{"compound": "theta-Al₂O₃", "system": "Hf_Al-Si_Al complex, lowest-energy structure taken separately for each charge", "method": "HSE", "remark": "not checked against measurements", "transition level above valence band (-1/-2) [eV]": 6.28, "pressure coefficient of the transition level's height above the valence band (-1/-2) [meV/GPa]": 11, "pressure coefficient of the transition level's depth below the conduction band (-1/-2) [meV/GPa]": 35}
{"compound": "α-quartz SiO2", "space_group": "P3221", "system": "Tc on Si's site, net spin 1 μB at charge +2 and 2 μB at charge +1", "method": "HISS", "remark": "this method missed its lab check", "transition level above valence band (+2/+1) [eV]": 0.93, "transition level below conduction band (+2/+1) [eV]": 8.04}
{"compound": "4H-SiC", "space_group": "P6₃mc", "system": "S_C-Nᵢ complex, C_h site, net magnetic moment 0 μB at q = +1 and 1 μB at q = 0, not the lowest-energy form but a metastable one at q = 0", "method": "HISS", "remark": "one charge is never the lowest (negative U); this method missed its lab check", "transition level above valence band (+1/0) [eV]": 3.36, "transition level below conduction band (+1/0) [eV]": 0.32}
{"compound": "monoclinic HfO₂", "space_group": "P2₁/c", "system": "Nb_Hf-Hᵢ complex, spin magnetic moments of 0 and 1 μB in charge states +2 and +1, respectively, metastable in charge state +1", "method": "HISS", "remark": "the pair isn't bound at some charges; this method missed its lab check", "transition level above valence band (+2/+1) [eV]": 3.94, "transition level below conduction band (+2/+1) [eV]": 2.64}